## beta-yttrium disilicate (C2/m, monoclinic)
r2SCAN meta-GGA results
calculated electronic band gap: 5.45 eV

## ordered ZnS₀.₅Se₀.₂₅Te₀.₂₅ (P4/mmm, tetragonal)
WC results
electronic DOS in a window of about ±0.2 eV centered on the Fermi energy: 0.238 states/eV per atom

## In₆GaBi (P4/mmm, tetragonal)
DFT (PBEsol) results
lowest ω_opt(Γ) (< 0 if imaginary): 23.41 cm⁻¹

## C₇H₇NO₂Se₄ (P2₁/c, monoclinic)
r2SCAN+rVV10 results
remark: doubtful: it includes the strain energy of another functional's geometry
formation enthalpy: -0.10 eV atom⁻¹

## Fe₆AlGe (P4/mmm, tetragonal)
r2SCAN meta-GGA results
atomic volume: 12.2 Å3/atom

## Ru₄Rh₂NiAl₇ (C2/m, monoclinic), at 3 GPa
SOGGA results
electronic DOS in a window of about ±0.4 eV centered on the Fermi energy: 0.336 states/eV per atom

## Cu₆Pb (R3̄m, rhombohedral)
SCAN results
remark: doubtful: it includes the strain energy of another functional's geometry
formation enthalpy: 0.17 eV atom⁻¹

## CsRb₂CdF₅ (Immm, orthorhombic), -0.75% biaxial strain in the (100) plane
DFT (PBEsol) results
E(ε) − E(0): 0.822 meV atom⁻¹
average in-plane stress (σ_xx + σ_yy)/2 (tensile > 0): -0.586 GPa

## TiSnSSe₃ (Cm, monoclinic), +2% biaxial strain in the (100) plane
HSE06+D3(BJ) results
calculated electronic band gap: 0.00 eV

## Hf₄GaC₃ (P6₃/mmc, hexagonal)
r2SCAN meta-GGA results
electronic DOS in a window of about ±0.4 eV centered on the Fermi energy: 0.193 states/eV per atom

## Cu₃ZnAl₂ (Imma, orthorhombic)
DFT (PBEsol) results
atomic volume: 12.7 Å3/atom

## ordered HgSe₀.₅Te₀.₅ (C2, monoclinic)
M06-SX results
remark: doubtful: it includes the strain energy of another functional's geometry
total-energy difference E − E(ordered I4̄2m): 1.138 meV atom⁻¹

## Cu₃POSe₃ (Cm, monoclinic)
DFT (PBEsol) results
atomic volume: 18.2 Å3/atom

## Pb₃Nb₂TiO₉ (P3̄m1, trigonal)
MACE-MPA-0 (machine-learned potential) results
remark: without LO-TO splitting
highest phonon wavenumber at q = 0 (without LO–TO splitting): 571 cm⁻¹

## ordered Zr₀.₅Ti₀.₅O₂ (P2₁, monoclinic), +2.25% shear strain between [010] and [001]
rigid-ion Morse (force field) results
remark: doubtful
E(ε) − E(0): 2.107 meV atom⁻¹
τ_shear: 2.799 GPa

## SrSiS3 (Pm-3m)
MACE-MPA-0 (machine-learned potential) results
atomic volume: 20.4 Å3/atom

## BaSrLa2CoTe2O12 (R3)
HSE06 hybrid DFT results
formation enthalpy: -2.31 eV atom⁻¹

## ZrMo₅ (Cmmm, orthorhombic)
HSE06 hybrid DFT results
calculated electronic band gap: 0.00 eV

## YRuIr (Imma, orthorhombic), -2.4% biaxial strain in the (001) plane
r2SCAN meta-GGA results
lattice constant a: 5.038 Å
unit-cell edge length b: 5.280 Å
c: 7.900 Å
crystallographic density D_x: 12.08 g/cc
average nearest-neighbor distance: 2.722 Å
shortest center-to-vertex distance in the Ru coordination polyhedron: 2.519 Å

## Ni₁₂AlBi₃ (P4/mmm, tetragonal)
SevenNet-0 (machine-learned potential) results
atomic volume: 13.3 Å3/atom

## HgSnZn₂Te₄ (C2/m, monoclinic)
MACE-MPA-0 (machine-learned potential) results
incompressibility: 40 GPa

## Ti₂VMo₂ (R3̄m, rhombohedral), at 6 GPa
DFT (PBEsol) results
electronic DOS in a window of about ±0.2 eV centered on the Fermi energy: 1.226 states/eV per atom

## CdGa2HfO6 (P-6m2)
HSE06 hybrid DFT results
calculated electronic band gap: 0.00 eV

## Ge₃S₂Te₄ (P3m1, trigonal), -0.5% biaxial strain in the (0001) plane
r2SCAN+rVV10 results
electronic DOS in a window of about ±0.2 eV centered on the Fermi energy: 0.630 states/eV per atom
E(ε) − E(0): 0.453 meV atom⁻¹
average in-plane stress (σ_xx + σ_yy)/2 (tensile > 0): -0.554 GPa